{"formula": "La5ThTaO12", "sg": "P1", "case": "(20-1) surface", "xc": "DFT-r2SCAN", "surface energy [J/m2]": 0.82}
{"formula": "Ga3ZnZr3 (010)", "sg": "C2/m, #12", "case": "slab: large", "xc": "RPBE", "adsorption energy of H by RPBE [eV]": -1.13}
{"formula": "Bi2Sn3Se6", "sg": "R-3m", "case": "scheme: MBD-FI, parts: layers", "xc": "HSE06+TS (on r2SCAN+rVV10's structures)", "exfoliation energy in HSE06+TS [meV/Å²]": 16.1}
{"formula": "ZnBa2TeO6 (100)", "sg": "Fm-3m, #225", "xc": "DFT-r2SCAN", "surface energy [J/m2]": 1.19}